Calculated properties

Task: estimate the r2SCAN ΔSCF on r2SCAN+rVV10 geometries result for an O atom (in CO; bonded to C) of the adsorbed product of the step CoCp(CO)2 → Co(C5H5)(CO)* + CO* on adsorbate-free Cu (110) facet (adsorbate coverage of 0.93 per nm²) (remark: its lab check passed, but had no case like this; the product may have lower forms).
Answer: core-level O 1s binding energy (from the Fermi level, calibrated to one measured line) 532.90 eV

Task: estimate the DFT (r2SCAN) result for the N-Al pair (N_O–Al_La) in A-type La₂O₃ (charge +4, at a 4-fold site of O, C1 symmetry, local vibrational mode: the highest of 6).
Answer: share of the mode's kinetic energy (on the defect's N) 0.64, share of the mode's kinetic energy (on an O 1.34 Å from the defect's N) 0.24, share of the mode's kinetic energy (on an O 1.37 Å from the defect's N) 0.10 and angle of the motion from the c axis (for the defect's N) 80 degrees

Task: estimate the r2SCAN ΔSCF on r2SCAN+rVV10 geometries result for a surface Ge atom (bonded to H and 2 Ge, and to Mo of the adsorbate; 0.1 Å above the adsorbate-free surface's top heavy atom) beside reacted MoO2Cl2 (inserted into a surface Ge-Ge bond) on Ge(100)-(2×1), with one H on each dimer atom (coverage 0.78 per nm²) (remark: its lab check passed, but had no case like this; a 3p hole stands in for the 3d one; other products may be lower).
Answer: core-level Ge 3d5/2 binding energy (from the vacuum level of the adsorbate-free surface, calibrated to one measured line) 33.62 eV, core-level Ge 3d5/2 binding-energy shift (relative to the substrate's own line) -0.04 eV, initial-state part of the Ge 3d5/2 shift (relative to the substrate's own line) -0.23 eV and final-state (screening) part of the Ge 3d5/2 shift (relative to the substrate's own line) 0.19 eV

Task: estimate the r2SCAN-D4/SMD//B3LYP-D4 result for aqueous Ge-Si scission with OH⁻ as the etching species (GeH₂(SiH₃)-SiH₃ cluster for SiGe) (explicit solvation by 4 extra waters, 1 molar etchant, direct channel, not via an adduct) (remark: this method missed its lab check; ωB97M-V's barriers for Ge and SiGe are far above those from measured etch rates).
Answer: Gibbs energy barrier at 25 °C (largest rise from the reactants or any minimum reached first) 126.5 kJ/mol and log10 of the Eyring rate per bond in s⁻¹ (25 °C, 1 mol/L of etchant) -9.4

Q: What does rev-vdW-DF2//r2SCAN+rVV10 give for the reaction O-H* + SiMeCl3 → O-SiMeCl2* + HCl (first ligand exchange) on hydroxylated monoclinic HfO2(-111), with 2.3 terminal OH and 2.3 bridging OH per nm² (1.31 nm² cell) (remark: not checked against measurements; that state lies past the path's highest saddle)?
A: The adsorption energy before reaction (negative if bound) is -1.12 eV.

Task: estimate the LAK on r2SCAN geometries result for an O atom (bonded to 2 In and 2 Zn; 2.75 Å from the defect) at an O vacancy (charge +2; the missing O was bonded to 1 In, 1 Ga and 1 Zn; nearest metals In at 2.3 Å, Zn at 2.7 Å, Zn at 2.7 Å, Ga at 3.2 Å and Ga at 3.4 Å) in In-Ga-Zn oxide (amorphous, 4:2:3 metal atomic ratio) (remark: such values missed their lab check; a learned potential made the glass; includes a lasting rearrangement of the glass; the sign means little, as η is near 1).
Answer: quadrupole coupling C_Q of ¹⁷O -1.33 MHz

Task: estimate the DFT (r2SCAN) result for an O atom (bonded to 2 Ga and 2 Zn; 3.65 Å from the defect) at an O vacancy with one H 3.9 Å away (charge -1; as H on metal; the missing O was bonded to 1 In, 2 Ga and 1 Zn; the metals nearest to the vacant site are Ga at 1.8 Å, In at 2.0 Å, In at 2.2 Å, Zn at 2.5 Å and In at 3.2 Å) in In-Ga-Zn oxide (amorphous, 1:2:1 metal atomic ratio) (remark: not checked against measurements; a learned potential made the glass; the structure isn't a minimum in HSE06; metals trap two of the electrons, and in HSE06 such forms are almost never as stable as charge +1; without the cell's charged background, about 0.2 eV higher per unit of positive charge; with the core hole its sign may differ).
Answer: initial-state O 1s binding-energy shift (relative to its element's mean in the defect-free film) 0.19 eV and initial-state O 1s binding-energy shift (relative to the same atom without the defect) -0.32 eV

Q: What does RPBE on r2SCAN geometries give for W in solid solution in cubic RuSi [Pm3̄m, no. 221] (chemical-potential range limited by precipitation of the pure elements or by vacancies forming spontaneously, without other compounds as competing phases) (remark: the same calculation in r2SCAN missed its lab check; may not be converged with the cell's size; this route is in doubt)?
A: The equilibrium activation energy of diffusion by Ru vacancies, from its most stable site (Ru-rich) is 4.58 eV, the equilibrium activation energy of diffusion by Si vacancies, from its most stable site (Ru-rich) is 4.56 eV, the equilibrium activation energy of diffusion by Ru vacancies, from its most stable site (Si-rich) is 4.11 eV and the equilibrium activation energy of diffusion by Si vacancies, from its most stable site (Si-rich) is 5.97 eV.

Q: What does B3LYP-D4/C-PCM give for the Ge(SiH₃)(OH)₂-SiH₃ cluster model of SiGe at the third transition state of germanium–silicon bond scission by OH⁻ in water (no further explicit waters, etchant at 1 mol/L, associative path; at this point: H transfer)?
A: The Ge-Si distance (bond to the leaving group) is 4.060 Å and the magnitude of the imaginary frequency is 1271 cm-1.

Q: What does DD-PBE0 on HSE06 geometries give for Cd on Ga's site next to O on P's site in zinc-blende GaP [F-43m] (charge -1, spin 1/2, about C3v symmetry, nucleus: Ga with 4 P at 2.36 to 2.37 Å, 7.9 Å from the atom with the most spin, mean of 6 alike) (remark: this charge is never the stable one; probably depends on the cell's size)?
A: The net spin on the atom (in its Voronoi cell) is 0.006 electrons.

Q: What does TASK on r2SCAN+rVV10 geometries give for a shorted capacitor of wurtzite Al0.67Sc0.33N (0001) between Ti-ended TiN(111) electrodes (8 cation planes thick, ordered alloy with zigzag chains of the rarer cation, rock-salt TiN strained to fit the film, single domain, with Al in place of the metal of the electrode's first plane at its top interface, at the bottom electrode) (remark: the same calculation in r2SCAN+rVV10 missed its lab check; the electrode is strained by up to 5.6%; an interface reacted; includes any change in the interface's bonding)?
A: The change in the electron barrier on polarization switching (pointing away from the electrode minus toward it) is -1.14 eV.

Task: estimate the PBEsol ΔSCF on r2SCAN+rVV10 geometries result for a C atom (in a molecule with no bond to the surface; bonded to 2 H, C and Ga; one of 3 alike) of intact adsorbed GaEt3 on bare Rh(111) (coverage 1.01 per nm²) (remark: its lab check passed, but had no case like this; at best metastable, as a reacted form is lower; a charge-transfer final state, so the main line may lie higher).
Answer: core-level C 1s binding energy (from the Fermi level, calibrated to one measured line) 283.59 eV